Simulation summary

[r2SCAN + spin-orbit coupling + Boltzmann transport with a constant mean free path] YB4 (P4/mbm), r2SCAN structure (remark: the same calculation in r2SCAN missed its lab check; so anisotropic that a polycrystal's value can lie far from the mean): apparent carrier density from the size of the mean Hall coefficient at 295 K = 1.00 ×10²² cm⁻³, Hall mobility at 295 K per nm of mean free path = 2.05 cm²/(V s)
[PBEsol + Boltzmann transport with a constant mean free path] BaIr2P2 (I4/mmm, No. 139), r2SCAN-relaxed structure (remark: the same calculation in r2SCAN missed its lab check): apparent carrier density from the size of the mean Hall coefficient at 295 K = 12.6 ×10²² cm⁻³, Hall mobility at 295 K per nm of mean free path = 0.340 cm²/(V s)
[PBEsol + Boltzmann transport with a constant mean free path] Ni13In9 (C2/m, No. 12), r²SCAN geometry, b < c < a setting (remark: the same calculation in r2SCAN missed its lab check): apparent carrier density from the size of the mean Hall coefficient at 295 K = 5.58 ×10²² cm⁻³, Hall mobility at 295 K per nm of mean free path = 0.673 cm²/(V s)
[PBEsol + Boltzmann transport with a constant mean free path] Pt2Al3 (P-3m1, No. 164), r2SCAN-relaxed structure (remark: the same calculation in r2SCAN missed its lab check): apparent carrier density from the size of the mean Hall coefficient at 295 K = 1.43 ×10²² cm⁻³, Hall mobility at 295 K per nm of mean free path = 2.56 cm²/(V s)
[HSE06 + Boltzmann transport with a constant mean free path] ScPdSn (P-62c, No. 190), r2SCAN-relaxed structure (remark: the same calculation in r2SCAN missed its lab check; so anisotropic that a polycrystal's value can lie far from the mean): apparent carrier density from the size of the mean Hall coefficient at 295 K = 5.74 ×10²² cm⁻³, Hall mobility at 295 K per nm of mean free path = 0.223 cm²/(V s)
[LAK + Boltzmann transport with a constant mean free path] Mg2Ir5ZnB2 (P4/mbm), r2SCAN structure (remark: the same calculation in r2SCAN missed its lab check; so anisotropic that a polycrystal's value can lie far from the mean): apparent carrier density from the size of the mean Hall coefficient at 295 K = 8.61 ×10²² cm⁻³, Hall mobility at 295 K per nm of mean free path = 0.581 cm²/(V s)
[r2SCAN + Boltzmann transport with a constant mean free path] Zr3Al2 (P42/mnm, No. 136), r2SCAN-relaxed structure (remark: this method missed its lab check; so anisotropic that a polycrystal's value can lie far from the mean): apparent carrier density from the size of the mean Hall coefficient at 295 K = 2.88 ×10²² cm⁻³, Hall mobility at 295 K per nm of mean free path = 1.29 cm²/(V s)
[PBEsol + Boltzmann transport with a constant mean free path] CsRu2As2 (I4/mmm, No. 139), r2SCAN-relaxed structure (remark: the same calculation in r2SCAN missed its lab check; so anisotropic that a polycrystal's value can lie far from the mean): apparent carrier density from the size of the mean Hall coefficient at 295 K = 1.58 ×10²² cm⁻³, Hall mobility at 295 K per nm of mean free path = 1.85 cm²/(V s)
[PBEsol + Boltzmann transport with a constant mean free path] D024 TiPt3 (P63/mmc, No. 194), r2SCAN-relaxed structure (remark: the same calculation in r2SCAN missed its lab check): apparent carrier density from the size of the mean Hall coefficient at 295 K = 0.296 ×10²² cm⁻³, Hall mobility at 295 K per nm of mean free path = 3.18 cm²/(V s)
[PBEsol + Boltzmann transport with a constant mean free path] Pt5ZnP (P4/mmm), r2SCAN structure (remark: the same calculation in r2SCAN missed its lab check): apparent carrier density from the size of the mean Hall coefficient at 295 K = 1.47 ×10²² cm⁻³, Hall mobility at 295 K per nm of mean free path = 2.89 cm²/(V s)
[PBEsol + Boltzmann transport with a constant mean free path] skutterudite-type NiP3, r2SCAN-relaxed structure (remark: the same calculation in r2SCAN missed its lab check): apparent carrier density from the size of the mean Hall coefficient at 295 K = 6.04 ×10²² cm⁻³, Hall mobility at 295 K per nm of mean free path = 0.506 cm²/(V s)
[r2SCAN + Boltzmann transport with a constant mean free path] LaPt2B (P6222, No. 180), r2SCAN-relaxed structure (remark: this method missed its lab check): apparent carrier density from the size of the mean Hall coefficient at 295 K = 1.01 ×10²² cm⁻³, Hall mobility at 295 K per nm of mean free path = 2.09 cm²/(V s)
[r2SCAN + spin-orbit coupling + Boltzmann transport with a constant mean free path] Lu5Tl3 (P63/mcm, No. 193), r2SCAN-relaxed structure (remark: the same calculation in r2SCAN missed its lab check; the mean Hall coefficient's sign depends on the scattering that is assumed): apparent carrier density from the size of the mean Hall coefficient at 295 K = 1.44 ×10²² cm⁻³, Hall mobility at 295 K per nm of mean free path = 1.24 cm²/(V s)
[LAK + Boltzmann transport with a constant mean free path] AuCu3-type LuPt3, r2SCAN-relaxed structure (remark: the same calculation in r2SCAN missed its lab check): apparent carrier density from the size of the mean Hall coefficient at 295 K = 1.90 ×10²² cm⁻³, Hall mobility at 295 K per nm of mean free path = 3.17 cm²/(V s)
[r2SCAN + Boltzmann transport with a constant mean free path] Mg5In2 (Ibam, No. 72), crystal structure from r2SCAN, cell edges c, a, b in order of increasing length (remark: this method missed its lab check; the bands' parts of the mean Hall coefficient nearly cancel, so unequal scattering could change even its sign): apparent carrier density from the size of the mean Hall coefficient at 295 K = 18.2 ×10²² cm⁻³, Hall mobility at 295 K per nm of mean free path = 0.217 cm²/(V s)
[HSE06 + Boltzmann transport with a constant mean free path] MnP-type PdGe (Pnma, No. 62), relaxed using the r2SCAN functional, b the shortest axis and c the longest (remark: the same calculation in r2SCAN missed its lab check): apparent carrier density from the size of the mean Hall coefficient at 295 K = 4.92 ×10²² cm⁻³, Hall mobility at 295 K per nm of mean free path = 0.846 cm²/(V s)